Calculated properties

## cubic Ca2Nb2O7 (calcium pyroniobate) (space group Fd-3m), Mo_Nb center, site fraction 1/8
B3LYP results
calculated ε(lowest unoccupied) − ε(highest occupied): 1.924 eV
total spin moment per cell: 1 μ_B
largest on-site spin moment: 0.589 μ_B

## beta-NaFeO2-type magnesium silicon nitride, Rh_Mg center, site fraction 1/8
LDA results
calculated ε(lowest unoccupied) − ε(highest occupied): 0.337 eV

## spinel mercury chromite
vdW-DF-cx results
calculated ε(lowest unoccupied) − ε(highest occupied): 0.000 eV

## Ag6GeSO8 (space group I41/amd), Mo substituting for Ag (5-fold site), 1 in 12
HSE06 results
remark: doubtful: the moment doesn't fit the electron count, so bands are partly filled on this k-mesh
calculated ε(lowest unoccupied) − ε(highest occupied): 0.000 eV
total spin moment per cell: 1.75 μ_B
largest on-site spin moment: 1.539 μ_B

## orthorhombic Ba5P4 (space group Cmce), Si_P center (next to 1 P), site fraction 1/16
HSE06 results
calculated ε(lowest unoccupied) − ε(highest occupied): 0.706 eV
total spin moment per cell: 1 μ_B
largest on-site spin moment: 0.145 μ_B

## tetragonal K3Ni2F7 (space group I4/mmm), O_F center (site 3 of 3), site fraction 1/14
HSE06 results
remark: not the ground state
calculated ε(lowest unoccupied) − ε(highest occupied): 2.494 eV
total spin moment per cell: 9 μ_B
largest on-site spin moment: 1.851 μ_B

## InGaZnO4 (space group R3m), V substituting for In, 1 in 4
DD-r²SCANH results
calculated ε(lowest unoccupied) − ε(highest occupied): 3.570 eV
total spin moment per cell: 2 μ_B
largest on-site spin moment: 1.723 μ_B

## rhombohedral RbTlBr3 (space group R-3), neutral Va_Tl center (site 2 of 2), 40-site supercell
WC results
calculated ε(lowest unoccupied) − ε(highest occupied): 0.000 eV

## InGaAsSb (space group Pmm2), neutral In-on-As antisite (site 3 of 3), 24-atom cell
r2SCAN results
calculated ε(lowest unoccupied) − ε(highest occupied): 0.000 eV

## monoclinic Ge5Si7 (space group P2), Bi_Ge center (site 1 of 3), site fraction 1/10
LDA results
calculated ε(lowest unoccupied) − ε(highest occupied): 0.000 eV

## LiNbO2 (space group P63/mmc), Co substituting for Nb, 1 in 8
LDA+U results
calculated ε(lowest unoccupied) − ε(highest occupied): 0.078 eV

## In5AlN5As (space group P3m1), neutral Al-on-In antisite (site 1 of 5), 36-atom cell
PBEsol results
calculated ε(lowest unoccupied) − ε(highest occupied): 0.000 eV

## monoclinic CaAl2O4 (monocalcium aluminate) (space group P21/m), Pt_Al center (site 2 of 2), doped with 12.5% platinum
CAM-B3LYP results
calculated ε(lowest unoccupied) − ε(highest occupied): 5.848 eV
total spin moment per cell: 1 μ_B
largest on-site spin moment: 0.638 μ_B

## pyrite-type lead dioxide (space group Pa-3), Sn_Pb center, site fraction 1/16
AM05 results
calculated ε(lowest unoccupied) − ε(highest occupied): 0.000 eV

## tetragonal TiTe (titanium monotelluride) (space group I41md)
HSE06 results
calculated ε(lowest unoccupied) − ε(highest occupied): 0.021 eV

## ZnSb2Te (space group R3m), I substituting for Te, 1 in 7
LDA results
calculated ε(lowest unoccupied) − ε(highest occupied): 0.000 eV